## Cu<sub>2</sub>HgSiTe<sub>3</sub>S (space group #8), temperature: 300, mass of: S, mass: 127.6
Boltzmann equation in r²SCAN, with S's mass set to 127.6 results
mean lattice thermal conductivity at 300 K by the Boltzmann equation in r2SCAN, with one element's mass changed: 0.93 W/(m K)
lattice thermal conductivity in its best direction at 300 K by the Boltzmann equation in r2SCAN, with one element's mass changed: 1.04 W/(m K)
lattice thermal conductivity in its worst direction at 300 K by the Boltzmann equation in r2SCAN, with one element's mass changed: 0.75 W/(m K)
ratio of the best direction's lattice thermal conductivity to the worst's at 300 K by the Boltzmann equation in r2SCAN, with one element's mass changed: 1.40
mean lattice thermal conductivity with one isotope of each element at 300 K by the Boltzmann equation in r2SCAN, with one element's mass changed: 0.95 W/(m K)
mean width of the phonons, as a share of their frequency, at 300 K by the Boltzmann equation in r2SCAN, with one element's mass changed: 4.11 %

## Y2Sc2Tl2O (space group I4/mmm), temperature: 300, mass of: Tl, mass: 69.7
Boltzmann equation in r²SCAN, with Tl's mass set to 69.7 results
remark: without scattering by electrons; metallic, and in good metals electrons carry most of the heat; the lattice part leaves out scattering by electrons, so may be too high
mean lattice thermal conductivity at 300 K by the Boltzmann equation in r2SCAN, with one element's mass changed: 7.20 W/(m K)
lattice thermal conductivity in its best direction at 300 K by the Boltzmann equation in r2SCAN, with one element's mass changed: 9.22 W/(m K)
lattice thermal conductivity in its worst direction at 300 K by the Boltzmann equation in r2SCAN, with one element's mass changed: 3.18 W/(m K)
ratio of the best direction's lattice thermal conductivity to the worst's at 300 K by the Boltzmann equation in r2SCAN, with one element's mass changed: 2.90
mean lattice thermal conductivity with one isotope of each element at 300 K by the Boltzmann equation in r2SCAN, with one element's mass changed: 7.21 W/(m K)
lattice thermal conductivity along a at 300 K by the Boltzmann equation in r2SCAN, with one element's mass changed: 9.22 W/(m K)

## Zr<sub>8</sub>O<sub>2</sub>N<sub>3</sub> (space group #166), temperature: 300, mass of: O, mass: 21.0
Boltzmann equation in r²SCAN, with O's mass set to 21 results
remark: without scattering by electrons; metallic, and in good metals electrons carry most of the heat; the lattice part leaves out scattering by electrons, so may be too high
mean lattice thermal conductivity at 300 K by the Boltzmann equation in r2SCAN, with one element's mass changed: 15.70 W/(m K)
lattice thermal conductivity in its best direction at 300 K by the Boltzmann equation in r2SCAN, with one element's mass changed: 17.94 W/(m K)
lattice thermal conductivity in its worst direction at 300 K by the Boltzmann equation in r2SCAN, with one element's mass changed: 11.24 W/(m K)
ratio of the best direction's lattice thermal conductivity to the worst's at 300 K by the Boltzmann equation in r2SCAN, with one element's mass changed: 1.60
mean lattice thermal conductivity with one isotope of each element at 300 K by the Boltzmann equation in r2SCAN, with one element's mass changed: 16.69 W/(m K)
lattice thermal conductivity along a at 300 K by the Boltzmann equation in r2SCAN, with one element's mass changed: 17.94 W/(m K)

## ordered Hg<sub>0.5</sub>Cd<sub>0.5</sub>Te (space group #115), temperature: 300, mass of: Hg, mass: 65.4
Boltzmann equation in r²SCAN+rVV10, with Hg's mass set to 65.4 results
mean lattice thermal conductivity at 300 K by the Boltzmann equation in r2SCAN, with one element's mass changed: 1.36 W/(m K)
lattice thermal conductivity in its best direction at 300 K by the Boltzmann equation in r2SCAN, with one element's mass changed: 1.44 W/(m K)
lattice thermal conductivity in its worst direction at 300 K by the Boltzmann equation in r2SCAN, with one element's mass changed: 1.31 W/(m K)
ratio of the best direction's lattice thermal conductivity to the worst's at 300 K by the Boltzmann equation in r2SCAN, with one element's mass changed: 1.10
mean lattice thermal conductivity with one isotope of each element at 300 K by the Boltzmann equation in r2SCAN, with one element's mass changed: 1.36 W/(m K)
mean width of the phonons, as a share of their frequency, at 300 K by the Boltzmann equation in r2SCAN, with one element's mass changed: 5.40 %

## YInO3 (space group P63cm), temperature: 300, mass of: In, mass: 27.0
Boltzmann equation in r²SCAN, with In's mass set to 27 results
mean lattice thermal conductivity at 300 K by the Boltzmann equation in r2SCAN, with one element's mass changed: 11.57 W/(m K)
lattice thermal conductivity in its best direction at 300 K by the Boltzmann equation in r2SCAN, with one element's mass changed: 11.89 W/(m K)
lattice thermal conductivity in its worst direction at 300 K by the Boltzmann equation in r2SCAN, with one element's mass changed: 11.41 W/(m K)
ratio of the best direction's lattice thermal conductivity to the worst's at 300 K by the Boltzmann equation in r2SCAN, with one element's mass changed: 1.04
mean lattice thermal conductivity with one isotope of each element at 300 K by the Boltzmann equation in r2SCAN, with one element's mass changed: 11.62 W/(m K)
mean width of the phonons, as a share of their frequency, at 300 K by the Boltzmann equation in r2SCAN, with one element's mass changed: 1.58 %

## ordered In<sub>0.5</sub>Al<sub>0.5</sub>BO<sub>3</sub> (space group #148), temperature: 300, mass of: In, mass: 27.0
Boltzmann equation in r²SCAN, with In's mass set to 27 results
mean lattice thermal conductivity at 300 K by the Boltzmann equation in r2SCAN, with one element's mass changed: 29.73 W/(m K)
lattice thermal conductivity in its best direction at 300 K by the Boltzmann equation in r2SCAN, with one element's mass changed: 32.18 W/(m K)
lattice thermal conductivity in its worst direction at 300 K by the Boltzmann equation in r2SCAN, with one element's mass changed: 24.82 W/(m K)
ratio of the best direction's lattice thermal conductivity to the worst's at 300 K by the Boltzmann equation in r2SCAN, with one element's mass changed: 1.30
mean lattice thermal conductivity with one isotope of each element at 300 K by the Boltzmann equation in r2SCAN, with one element's mass changed: 30.03 W/(m K)
mean width of the phonons, as a share of their frequency, at 300 K by the Boltzmann equation in r2SCAN, with one element's mass changed: 0.70 %

## AgZn<sub>2</sub>GaSe<sub>4</sub> (space group #121), temperature: 300, mass of: Ag, mass: 63.5
Boltzmann equation in r²SCAN, with Ag's mass set to 63.5 results
mean lattice thermal conductivity at 300 K by the Boltzmann equation in r2SCAN, with one element's mass changed: 3.94 W/(m K)
lattice thermal conductivity in its best direction at 300 K by the Boltzmann equation in r2SCAN, with one element's mass changed: 3.99 W/(m K)
lattice thermal conductivity in its worst direction at 300 K by the Boltzmann equation in r2SCAN, with one element's mass changed: 3.84 W/(m K)
ratio of the best direction's lattice thermal conductivity to the worst's at 300 K by the Boltzmann equation in r2SCAN, with one element's mass changed: 1.04
mean lattice thermal conductivity with one isotope of each element at 300 K by the Boltzmann equation in r2SCAN, with one element's mass changed: 3.98 W/(m K)
mean width of the phonons, as a share of their frequency, at 300 K by the Boltzmann equation in r2SCAN, with one element's mass changed: 1.90 %

## Cu<sub>6</sub>Zn<sub>3</sub>Sn<sub>3</sub>Se<sub>4</sub>S<sub>8</sub> (space group #8), temperature: 300, mass of: S, mass: 97.0
Boltzmann equation in r²SCAN, with S's mass set to 97 results
mean lattice thermal conductivity at 300 K by the Boltzmann equation in r2SCAN, with one element's mass changed: 6.18 W/(m K)
lattice thermal conductivity in its best direction at 300 K by the Boltzmann equation in r2SCAN, with one element's mass changed: 6.52 W/(m K)
lattice thermal conductivity in its worst direction at 300 K by the Boltzmann equation in r2SCAN, with one element's mass changed: 5.60 W/(m K)
ratio of the best direction's lattice thermal conductivity to the worst's at 300 K by the Boltzmann equation in r2SCAN, with one element's mass changed: 1.16
mean lattice thermal conductivity with one isotope of each element at 300 K by the Boltzmann equation in r2SCAN, with one element's mass changed: 6.24 W/(m K)
mean width of the phonons, as a share of their frequency, at 300 K by the Boltzmann equation in r2SCAN, with one element's mass changed: 2.07 %

## Mg4ZnSe5 (space group R3m), temperature: 300, grain: 20, mass of: Se, mass: 127.6
Boltzmann equation in r²SCAN+rVV10, with Se's mass set to 127.6 results
mean lattice thermal conductivity at 300 K by the Boltzmann equation in r2SCAN, with one element's mass changed: 13.07 W/(m K)
lattice thermal conductivity in its best direction at 300 K by the Boltzmann equation in r2SCAN, with one element's mass changed: 13.98 W/(m K)
lattice thermal conductivity in its worst direction at 300 K by the Boltzmann equation in r2SCAN, with one element's mass changed: 11.25 W/(m K)
ratio of the best direction's lattice thermal conductivity to the worst's at 300 K by the Boltzmann equation in r2SCAN, with one element's mass changed: 1.24
mean lattice thermal conductivity with one isotope of each element at 300 K by the Boltzmann equation in r2SCAN, with one element's mass changed: 14.05 W/(m K)
mean width of the phonons, as a share of their frequency, at 300 K by the Boltzmann equation in r2SCAN, with one element's mass changed: 0.74 %

## CaMgZnAs<sub>2</sub> (space group #156), temperature: 300, mass of: Ca, mass: 24.3
Boltzmann equation in r²SCAN+rVV10, with Ca's mass set to 24.3 results
mean lattice thermal conductivity at 300 K by the Boltzmann equation in r2SCAN, with one element's mass changed: 4.74 W/(m K)
lattice thermal conductivity in its best direction at 300 K by the Boltzmann equation in r2SCAN, with one element's mass changed: 5.24 W/(m K)
lattice thermal conductivity in its worst direction at 300 K by the Boltzmann equation in r2SCAN, with one element's mass changed: 3.74 W/(m K)
ratio of the best direction's lattice thermal conductivity to the worst's at 300 K by the Boltzmann equation in r2SCAN, with one element's mass changed: 1.40
mean lattice thermal conductivity with one isotope of each element at 300 K by the Boltzmann equation in r2SCAN, with one element's mass changed: 4.82 W/(m K)
mean width of the phonons, as a share of their frequency, at 300 K by the Boltzmann equation in r2SCAN, with one element's mass changed: 1.43 %

## Ga3BO6 (space group Pnma), temperature: 300, mass of: Ga, mass: 52.0
Boltzmann equation in r²SCAN, with Ga's mass set to 52 results
mean lattice thermal conductivity at 300 K by the Boltzmann equation in r2SCAN, with one element's mass changed: 5.51 W/(m K)
lattice thermal conductivity in its best direction at 300 K by the Boltzmann equation in r2SCAN, with one element's mass changed: 6.32 W/(m K)
lattice thermal conductivity in its worst direction at 300 K by the Boltzmann equation in r2SCAN, with one element's mass changed: 4.78 W/(m K)
ratio of the best direction's lattice thermal conductivity to the worst's at 300 K by the Boltzmann equation in r2SCAN, with one element's mass changed: 1.32
mean lattice thermal conductivity with one isotope of each element at 300 K by the Boltzmann equation in r2SCAN, with one element's mass changed: 5.60 W/(m K)
mean width of the phonons, as a share of their frequency, at 300 K by the Boltzmann equation in r2SCAN, with one element's mass changed: 1.93 %

## BaTa<sub>8</sub>O<sub>14</sub> (space group #55), temperature: 300, mass of: Ta, mass: 92.9
Boltzmann equation in r²SCAN, with Ta's mass set to 92.9 results
mean lattice thermal conductivity at 300 K by the Boltzmann equation in r2SCAN, with one element's mass changed: 9.21 W/(m K)
lattice thermal conductivity in its best direction at 300 K by the Boltzmann equation in r2SCAN, with one element's mass changed: 11.18 W/(m K)
lattice thermal conductivity in its worst direction at 300 K by the Boltzmann equation in r2SCAN, with one element's mass changed: 7.58 W/(m K)
ratio of the best direction's lattice thermal conductivity to the worst's at 300 K by the Boltzmann equation in r2SCAN, with one element's mass changed: 1.47
mean lattice thermal conductivity with one isotope of each element at 300 K by the Boltzmann equation in r2SCAN, with one element's mass changed: 9.31 W/(m K)
mean width of the phonons, as a share of their frequency, at 300 K by the Boltzmann equation in r2SCAN, with one element's mass changed: 0.95 %

## thiospinel ZnCo<sub>2</sub>S<sub>4</sub>, temperature: 300, mass of: Co, mass: 27.0
Boltzmann equation in r²SCAN, with Co's mass set to 27 results
mean lattice thermal conductivity at 300 K by the Boltzmann equation in r2SCAN, with one element's mass changed: 21.56 W/(m K)
lattice thermal conductivity in its best direction at 300 K by the Boltzmann equation in r2SCAN, with one element's mass changed: 21.56 W/(m K)
lattice thermal conductivity in its worst direction at 300 K by the Boltzmann equation in r2SCAN, with one element's mass changed: 21.56 W/(m K)
ratio of the best direction's lattice thermal conductivity to the worst's at 300 K by the Boltzmann equation in r2SCAN, with one element's mass changed: 1.00
mean lattice thermal conductivity with one isotope of each element at 300 K by the Boltzmann equation in r2SCAN, with one element's mass changed: 22.23 W/(m K)
mean width of the phonons, as a share of their frequency, at 300 K by the Boltzmann equation in r2SCAN, with one element's mass changed: 0.62 %

## Y<sub>3</sub>Au<sub>3</sub>Sb<sub>4</sub> (space group #220), temperature: 300, mass of: Au, mass: 63.5
Boltzmann equation in r²SCAN, with Au's mass set to 63.5 results
mean lattice thermal conductivity at 300 K by the Boltzmann equation in r2SCAN, with one element's mass changed: 1.87 W/(m K)
lattice thermal conductivity in its best direction at 300 K by the Boltzmann equation in r2SCAN, with one element's mass changed: 1.87 W/(m K)
lattice thermal conductivity in its worst direction at 300 K by the Boltzmann equation in r2SCAN, with one element's mass changed: 1.87 W/(m K)
ratio of the best direction's lattice thermal conductivity to the worst's at 300 K by the Boltzmann equation in r2SCAN, with one element's mass changed: 1.00
mean lattice thermal conductivity with one isotope of each element at 300 K by the Boltzmann equation in r2SCAN, with one element's mass changed: 1.95 W/(m K)
mean width of the phonons, as a share of their frequency, at 300 K by the Boltzmann equation in r2SCAN, with one element's mass changed: 1.56 %

## ordered Hg<sub>0.2</sub>Cd<sub>0.8</sub>S (space group #160), temperature: 300, mass of: Hg, mass: 65.4
Boltzmann equation in r²SCAN, with Hg's mass set to 65.4 results
mean lattice thermal conductivity at 300 K by the Boltzmann equation in r2SCAN, with one element's mass changed: 4.14 W/(m K)
lattice thermal conductivity in its best direction at 300 K by the Boltzmann equation in r2SCAN, with one element's mass changed: 4.45 W/(m K)
lattice thermal conductivity in its worst direction at 300 K by the Boltzmann equation in r2SCAN, with one element's mass changed: 3.51 W/(m K)
ratio of the best direction's lattice thermal conductivity to the worst's at 300 K by the Boltzmann equation in r2SCAN, with one element's mass changed: 1.27
mean lattice thermal conductivity with one isotope of each element at 300 K by the Boltzmann equation in r2SCAN, with one element's mass changed: 4.22 W/(m K)
mean width of the phonons, as a share of their frequency, at 300 K by the Boltzmann equation in r2SCAN, with one element's mass changed: 2.43 %

## NaTa<sub>3</sub>O<sub>8</sub> (space group #72), temperature: 300, mass of: Na, mass: 2.0
Boltzmann equation in r²SCAN, with Na's mass set to 2 results
mean lattice thermal conductivity at 300 K by the Boltzmann equation in r2SCAN, with one element's mass changed: 3.64 W/(m K)
lattice thermal conductivity in its best direction at 300 K by the Boltzmann equation in r2SCAN, with one element's mass changed: 4.99 W/(m K)
lattice thermal conductivity in its worst direction at 300 K by the Boltzmann equation in r2SCAN, with one element's mass changed: 2.56 W/(m K)
ratio of the best direction's lattice thermal conductivity to the worst's at 300 K by the Boltzmann equation in r2SCAN, with one element's mass changed: 1.95
mean lattice thermal conductivity with one isotope of each element at 300 K by the Boltzmann equation in r2SCAN, with one element's mass changed: 3.64 W/(m K)
mean width of the phonons, as a share of their frequency, at 300 K by the Boltzmann equation in r2SCAN, with one element's mass changed: 3.56 %

## CdAlBiTe (space group #160), temperature: 300, mass of: Al, mass: 112.4
Boltzmann equation in r²SCAN+rVV10, with Al's mass set to 112.4 results
mean lattice thermal conductivity at 300 K by the Boltzmann equation in r2SCAN, with one element's mass changed: 5.99 W/(m K)
lattice thermal conductivity in its best direction at 300 K by the Boltzmann equation in r2SCAN, with one element's mass changed: 6.22 W/(m K)
lattice thermal conductivity in its worst direction at 300 K by the Boltzmann equation in r2SCAN, with one element's mass changed: 5.52 W/(m K)
ratio of the best direction's lattice thermal conductivity to the worst's at 300 K by the Boltzmann equation in r2SCAN, with one element's mass changed: 1.13
mean lattice thermal conductivity with one isotope of each element at 300 K by the Boltzmann equation in r2SCAN, with one element's mass changed: 6.05 W/(m K)
mean width of the phonons, as a share of their frequency, at 300 K by the Boltzmann equation in r2SCAN, with one element's mass changed: 1.30 %

## CuHgInTe<sub>3</sub> (space group #20), temperature: 300, mass of: Cu, mass: 157.7
Boltzmann equation in r²SCAN, with Cu's mass set to 157.7 results
remark: without scattering by electrons
mean lattice thermal conductivity at 300 K by the Boltzmann equation in r2SCAN, with one element's mass changed: 1.53 W/(m K)
lattice thermal conductivity in its best direction at 300 K by the Boltzmann equation in r2SCAN, with one element's mass changed: 1.71 W/(m K)
lattice thermal conductivity in its worst direction at 300 K by the Boltzmann equation in r2SCAN, with one element's mass changed: 1.20 W/(m K)
ratio of the best direction's lattice thermal conductivity to the worst's at 300 K by the Boltzmann equation in r2SCAN, with one element's mass changed: 1.43
mean lattice thermal conductivity with one isotope of each element at 300 K by the Boltzmann equation in r2SCAN, with one element's mass changed: 1.54 W/(m K)
lattice thermal conductivity along a at 300 K by the Boltzmann equation in r2SCAN, with one element's mass changed: 1.20 W/(m K)

## Sr<sub>2</sub>PCl (space group #166), temperature: 300, mass of: Sr, mass: 40.1
Boltzmann equation in r²SCAN+rVV10, with Sr's mass set to 40.1 results
mean lattice thermal conductivity at 300 K by the Boltzmann equation in r2SCAN, with one element's mass changed: 3.04 W/(m K)
lattice thermal conductivity in its best direction at 300 K by the Boltzmann equation in r2SCAN, with one element's mass changed: 3.46 W/(m K)
lattice thermal conductivity in its worst direction at 300 K by the Boltzmann equation in r2SCAN, with one element's mass changed: 2.20 W/(m K)
ratio of the best direction's lattice thermal conductivity to the worst's at 300 K by the Boltzmann equation in r2SCAN, with one element's mass changed: 1.57
mean lattice thermal conductivity with one isotope of each element at 300 K by the Boltzmann equation in r2SCAN, with one element's mass changed: 3.08 W/(m K)
mean width of the phonons, as a share of their frequency, at 300 K by the Boltzmann equation in r2SCAN, with one element's mass changed: 2.33 %

## CuZn<sub>2</sub>AlTe<sub>4</sub> (space group #121), temperature: 300, mass of: Te, mass: 79.0
Boltzmann equation in r²SCAN, with Te's mass set to 79 results
mean lattice thermal conductivity at 300 K by the Boltzmann equation in r2SCAN, with one element's mass changed: 9.03 W/(m K)
lattice thermal conductivity in its best direction at 300 K by the Boltzmann equation in r2SCAN, with one element's mass changed: 9.12 W/(m K)
lattice thermal conductivity in its worst direction at 300 K by the Boltzmann equation in r2SCAN, with one element's mass changed: 8.98 W/(m K)
ratio of the best direction's lattice thermal conductivity to the worst's at 300 K by the Boltzmann equation in r2SCAN, with one element's mass changed: 1.02
mean lattice thermal conductivity with one isotope of each element at 300 K by the Boltzmann equation in r2SCAN, with one element's mass changed: 9.21 W/(m K)
mean width of the phonons, as a share of their frequency, at 300 K by the Boltzmann equation in r2SCAN, with one element's mass changed: 1.11 %

## ZnAl<sub>2</sub>Se<sub>2</sub>S<sub>2</sub> (space group #5), temperature: 300, mass of: S, mass: 79.0
Boltzmann equation in r²SCAN+rVV10, with S's mass set to 79 results
mean lattice thermal conductivity at 300 K by the Boltzmann equation in r2SCAN, with one element's mass changed: 10.43 W/(m K)
lattice thermal conductivity in its best direction at 300 K by the Boltzmann equation in r2SCAN, with one element's mass changed: 11.73 W/(m K)
lattice thermal conductivity in its worst direction at 300 K by the Boltzmann equation in r2SCAN, with one element's mass changed: 9.49 W/(m K)
ratio of the best direction's lattice thermal conductivity to the worst's at 300 K by the Boltzmann equation in r2SCAN, with one element's mass changed: 1.24
mean lattice thermal conductivity with one isotope of each element at 300 K by the Boltzmann equation in r2SCAN, with one element's mass changed: 10.73 W/(m K)
mean width of the phonons, as a share of their frequency, at 300 K by the Boltzmann equation in r2SCAN, with one element's mass changed: 0.70 %

## SrZr(BO<sub>3</sub>)<sub>2</sub> (space group #148), temperature: 300, mass of: Sr, mass: 40.1
Boltzmann equation in r²SCAN, with Sr's mass set to 40.1 results
mean lattice thermal conductivity at 300 K by the Boltzmann equation in r2SCAN, with one element's mass changed: 5.25 W/(m K)
lattice thermal conductivity in its best direction at 300 K by the Boltzmann equation in r2SCAN, with one element's mass changed: 6.08 W/(m K)
lattice thermal conductivity in its worst direction at 300 K by the Boltzmann equation in r2SCAN, with one element's mass changed: 3.59 W/(m K)
ratio of the best direction's lattice thermal conductivity to the worst's at 300 K by the Boltzmann equation in r2SCAN, with one element's mass changed: 1.69
mean lattice thermal conductivity with one isotope of each element at 300 K by the Boltzmann equation in r2SCAN, with one element's mass changed: 5.32 W/(m K)
mean width of the phonons, as a share of their frequency, at 300 K by the Boltzmann equation in r2SCAN, with one element's mass changed: 2.22 %

## ordered MgSe<sub>0.5</sub>S<sub>0.5</sub> (space group #115), temperature: 300, mass of: Mg, mass: 65.4
Boltzmann equation in r²SCAN, with Mg's mass set to 65.4 results
mean lattice thermal conductivity at 300 K by the Boltzmann equation in r2SCAN, with one element's mass changed: 15.50 W/(m K)
lattice thermal conductivity in its best direction at 300 K by the Boltzmann equation in r2SCAN, with one element's mass changed: 16.40 W/(m K)
lattice thermal conductivity in its worst direction at 300 K by the Boltzmann equation in r2SCAN, with one element's mass changed: 13.71 W/(m K)
ratio of the best direction's lattice thermal conductivity to the worst's at 300 K by the Boltzmann equation in r2SCAN, with one element's mass changed: 1.20
mean lattice thermal conductivity with one isotope of each element at 300 K by the Boltzmann equation in r2SCAN, with one element's mass changed: 16.46 W/(m K)
mean width of the phonons, as a share of their frequency, at 300 K by the Boltzmann equation in r2SCAN, with one element's mass changed: 1.02 %

## ZnInAsTe (space group #160), temperature: 300, mass of: Te, mass: 74.9
Boltzmann equation in r²SCAN, with Te's mass set to 74.9 results
mean lattice thermal conductivity at 300 K by the Boltzmann equation in r2SCAN, with one element's mass changed: 12.66 W/(m K)
lattice thermal conductivity in its best direction at 300 K by the Boltzmann equation in r2SCAN, with one element's mass changed: 13.58 W/(m K)
lattice thermal conductivity in its worst direction at 300 K by the Boltzmann equation in r2SCAN, with one element's mass changed: 10.82 W/(m K)
ratio of the best direction's lattice thermal conductivity to the worst's at 300 K by the Boltzmann equation in r2SCAN, with one element's mass changed: 1.25
mean lattice thermal conductivity with one isotope of each element at 300 K by the Boltzmann equation in r2SCAN, with one element's mass changed: 12.85 W/(m K)
mean width of the phonons, as a share of their frequency, at 300 K by the Boltzmann equation in r2SCAN, with one element's mass changed: 1.23 %

## BeZnSi<sub>2</sub>P<sub>4</sub> (space group #82), temperature: 300, grain: 20, mass of: Zn, mass: 28.1
Boltzmann equation in r²SCAN, with Zn's mass set to 28.1 results
mean lattice thermal conductivity at 300 K by the Boltzmann equation in r2SCAN, with one element's mass changed: 66.34 W/(m K)
lattice thermal conductivity in its best direction at 300 K by the Boltzmann equation in r2SCAN, with one element's mass changed: 67.02 W/(m K)
lattice thermal conductivity in its worst direction at 300 K by the Boltzmann equation in r2SCAN, with one element's mass changed: 66.00 W/(m K)
ratio of the best direction's lattice thermal conductivity to the worst's at 300 K by the Boltzmann equation in r2SCAN, with one element's mass changed: 1.02
mean lattice thermal conductivity with one isotope of each element at 300 K by the Boltzmann equation in r2SCAN, with one element's mass changed: 68.58 W/(m K)
mean width of the phonons, as a share of their frequency, at 300 K by the Boltzmann equation in r2SCAN, with one element's mass changed: 0.34 %

## stannite-type Cu<sub>2</sub>CdSiTe<sub>4</sub>, temperature: 300, mass of: Cd, mass: 200.6
Boltzmann equation in r²SCAN+rVV10, with Cd's mass set to 200.6 results
mean lattice thermal conductivity at 300 K by the Boltzmann equation in r2SCAN, with one element's mass changed: 4.04 W/(m K)
lattice thermal conductivity in its best direction at 300 K by the Boltzmann equation in r2SCAN, with one element's mass changed: 4.35 W/(m K)
lattice thermal conductivity in its worst direction at 300 K by the Boltzmann equation in r2SCAN, with one element's mass changed: 3.42 W/(m K)
ratio of the best direction's lattice thermal conductivity to the worst's at 300 K by the Boltzmann equation in r2SCAN, with one element's mass changed: 1.27
mean lattice thermal conductivity with one isotope of each element at 300 K by the Boltzmann equation in r2SCAN, with one element's mass changed: 4.10 W/(m K)
mean width of the phonons, as a share of their frequency, at 300 K by the Boltzmann equation in r2SCAN, with one element's mass changed: 1.69 %

## BaTe<sub>2</sub>O<sub>6</sub> (space group #63), temperature: 300, mass of: Ba, mass: 24.0
Boltzmann equation in r²SCAN, with Ba's mass set to 24 results
mean lattice thermal conductivity at 300 K by the Boltzmann equation in r2SCAN, with one element's mass changed: 2.38 W/(m K)
lattice thermal conductivity in its best direction at 300 K by the Boltzmann equation in r2SCAN, with one element's mass changed: 3.60 W/(m K)
lattice thermal conductivity in its worst direction at 300 K by the Boltzmann equation in r2SCAN, with one element's mass changed: 0.86 W/(m K)
ratio of the best direction's lattice thermal conductivity to the worst's at 300 K by the Boltzmann equation in r2SCAN, with one element's mass changed: 4.18
mean lattice thermal conductivity with one isotope of each element at 300 K by the Boltzmann equation in r2SCAN, with one element's mass changed: 2.39 W/(m K)
mean width of the phonons, as a share of their frequency, at 300 K by the Boltzmann equation in r2SCAN, with one element's mass changed: 3.92 %

## BaTi<sub>4</sub>O<sub>9</sub> (space group #59), temperature: 300, mass of: Ba, mass: 55.0
Boltzmann equation in r²SCAN, with Ba's mass set to 55 results
mean lattice thermal conductivity at 300 K by the Boltzmann equation in r2SCAN, with one element's mass changed: 2.57 W/(m K)
lattice thermal conductivity in its best direction at 300 K by the Boltzmann equation in r2SCAN, with one element's mass changed: 3.78 W/(m K)
lattice thermal conductivity in its worst direction at 300 K by the Boltzmann equation in r2SCAN, with one element's mass changed: 1.79 W/(m K)
ratio of the best direction's lattice thermal conductivity to the worst's at 300 K by the Boltzmann equation in r2SCAN, with one element's mass changed: 2.11
mean lattice thermal conductivity with one isotope of each element at 300 K by the Boltzmann equation in r2SCAN, with one element's mass changed: 2.58 W/(m K)
mean width of the phonons, as a share of their frequency, at 300 K by the Boltzmann equation in r2SCAN, with one element's mass changed: 4.17 %

## GeAsS (space group #2), temperature: 300, mass of: Ge, mass: 28.1
Boltzmann equation in r²SCAN+rVV10, with Ge's mass set to 28.1 results
mean lattice thermal conductivity at 300 K by the Boltzmann equation in r2SCAN, with one element's mass changed: 8.41 W/(m K)
lattice thermal conductivity in its best direction at 300 K by the Boltzmann equation in r2SCAN, with one element's mass changed: 16.41 W/(m K)
lattice thermal conductivity in its worst direction at 300 K by the Boltzmann equation in r2SCAN, with one element's mass changed: 1.86 W/(m K)
ratio of the best direction's lattice thermal conductivity to the worst's at 300 K by the Boltzmann equation in r2SCAN, with one element's mass changed: 8.84
mean lattice thermal conductivity with one isotope of each element at 300 K by the Boltzmann equation in r2SCAN, with one element's mass changed: 8.52 W/(m K)
mean width of the phonons, as a share of their frequency, at 300 K by the Boltzmann equation in r2SCAN, with one element's mass changed: 0.93 %

## spinel CdIn2O4 (space group Fd-3m), temperature: 300, mass of: Cd, mass: 40.1
Boltzmann equation in r²SCAN, with Cd's mass set to 40.1 results
mean lattice thermal conductivity at 300 K by the Boltzmann equation in r2SCAN, with one element's mass changed: 18.89 W/(m K)
lattice thermal conductivity in its best direction at 300 K by the Boltzmann equation in r2SCAN, with one element's mass changed: 18.89 W/(m K)
lattice thermal conductivity in its worst direction at 300 K by the Boltzmann equation in r2SCAN, with one element's mass changed: 18.89 W/(m K)
ratio of the best direction's lattice thermal conductivity to the worst's at 300 K by the Boltzmann equation in r2SCAN, with one element's mass changed: 1.00
mean lattice thermal conductivity with one isotope of each element at 300 K by the Boltzmann equation in r2SCAN, with one element's mass changed: 18.94 W/(m K)
mean width of the phonons, as a share of their frequency, at 300 K by the Boltzmann equation in r2SCAN, with one element's mass changed: 1.38 %

## chalcopyrite CdSnP2 (space group I-42d), temperature: 300, mass of: P, mass: 74.9
Boltzmann equation in r²SCAN+rVV10, with P's mass set to 74.9 results
mean lattice thermal conductivity at 300 K by the Boltzmann equation in r2SCAN, with one element's mass changed: 12.44 W/(m K)
lattice thermal conductivity in its best direction at 300 K by the Boltzmann equation in r2SCAN, with one element's mass changed: 12.60 W/(m K)
lattice thermal conductivity in its worst direction at 300 K by the Boltzmann equation in r2SCAN, with one element's mass changed: 12.36 W/(m K)
ratio of the best direction's lattice thermal conductivity to the worst's at 300 K by the Boltzmann equation in r2SCAN, with one element's mass changed: 1.02
mean lattice thermal conductivity with one isotope of each element at 300 K by the Boltzmann equation in r2SCAN, with one element's mass changed: 12.63 W/(m K)
mean width of the phonons, as a share of their frequency, at 300 K by the Boltzmann equation in r2SCAN, with one element's mass changed: 1.22 %

## Rb<sub>2</sub>Zn<sub>3</sub>O<sub>4</sub> (space group #15), temperature: 300, mass of: Rb, mass: 250.0
Boltzmann equation in r²SCAN, with Rb's mass set to 250 results
mean lattice thermal conductivity at 300 K by the Boltzmann equation in r2SCAN, with one element's mass changed: 1.93 W/(m K)
lattice thermal conductivity in its best direction at 300 K by the Boltzmann equation in r2SCAN, with one element's mass changed: 2.48 W/(m K)
lattice thermal conductivity in its worst direction at 300 K by the Boltzmann equation in r2SCAN, with one element's mass changed: 1.64 W/(m K)
ratio of the best direction's lattice thermal conductivity to the worst's at 300 K by the Boltzmann equation in r2SCAN, with one element's mass changed: 1.51
mean lattice thermal conductivity with one isotope of each element at 300 K by the Boltzmann equation in r2SCAN, with one element's mass changed: 1.97 W/(m K)
mean width of the phonons, as a share of their frequency, at 300 K by the Boltzmann equation in r2SCAN, with one element's mass changed: 2.72 %